DFT results

r2SCAN gives Si as a dilute alloying solute in L12 MnNi$_{3}$ (remark: it replaces Mn; with a chemical potential of -0.81 eV for the replaced atom) a heat of solution with respect to the pure elemental solute of -1.64 eV.